Calculated properties

We ran PBEsol on the band of the bend of CH bonded to two C, Ir and Ru (the 2nd highest in wavenumber of 3 such; one mode per cell) at the reacting site after the step Ru(EtCp)2 → C14H17Ru* + H* (Ru(EtCp)2 dissociates at a C-H bond of an ethyl's CH3) on bare Ir(111) (1.0 nm² cell) (remark: such values missed their lab check in r2SCAN+rVV10; the product may have lower forms) and found that its harmonic wavenumber is 914 1/cm.

When the recoil ejection of As from the surface of GaAs(100)-(2×2), ending in As-S pairs (kick along the outward normal to the As atom, which has 2 As-Ga and 1 As-S bonds to the surface and is outermost, 1.28 nm² cell at 0 K, one trajectory after a recoil of 6.679 eV) is calculated with r2SCAN molecular dynamics, the As height change z(14.13 fs) − z(0) is 0.57 Å, the As height change z(26.57 fs) − z(0) is 1.01 Å, the As height change z(45.19 fs) − z(0) is 1.54 Å, the As height change z(69.89 fs) − z(0) is 2.01 Å, the As height change z(120.85 fs) − z(0) is 2.51 Å and the As height change z(205.79 fs) − z(0) is 3.02 Å.

When polar Pca2₁ HfO<sub>2</sub> containing Be on 3.12% of cation sites together with compensating O-site vacancies on 1.56% of O sites ((001) film, -2% biaxial strain, Hf<sub>31</sub>BeO<sub>63</sub> SQS cell, homogeneous polarization switching via the tetragonal phase) is calculated with HSE06 on r2SCAN+rVV10 geometries (remark: not checked against measurements; the tetragonal structure is distorted), the activation barrier for ferroelectric switching is 53.4 meV per formula unit.

When interstitial Pt in IrO2 (space group P42/mnm) is calculated with r2SCAN (remark: not checked against measurements), the solution energy of Pt relative to bulk Pt is 6.34 eV.

We ran HSE06 on Zn incorporated on the B sublattice in cubic boron phosphide (remark: unreliable, as a larger cell changes the relaxation energy greatly; not checked against measurements) and found that its structural relaxation energy after a defect of charge 0 captures an electron is 0.18 eV.

When the C<sub>i</sub>-Te<sub>Si</sub> associate in c-Si (spin-polarized, total moment 1 μB at charge state +1 and 0 μB at charge state 0) is calculated with HISS (remark: such barriers missed their lab check, and real ones can be far lower), the classical activation energy for electron capture at charge +1, from the CC diagram is 0.64 eV, the activation barrier for capture of an electron at charge +1, Marcus model is 0.40 eV and the non-radiative hole-capture barrier by Marcus theory, starting from charge state 0 is 1.11 eV.

We ran HSE06 on a vanadium dopant on an Al site in CuAu-ordered GaAlAs<sub>2</sub> (ordered alloy) (remark: this method missed its lab check) and found that its maximum stable charge state, q<sub>max</sub> is 0.00 e and its lowest stable defect charge state is -1 e.

When the Zr<sub>Si</sub> defect in Pd<sub>2</sub>Si (space group P-62m, no. 189) (most stable of the symmetry-inequivalent sites, chemical-potential limits from the pure elements or the onset of spontaneous vacancies, other compounds neglected) is calculated with r2SCAN (remark: not checked against measurements), the dissolution energy of Zr from bulk Zr (Pd-rich) is -1.62 eV and the dissolution energy of Zr from bulk Zr (Si-rich) is 0.46 eV.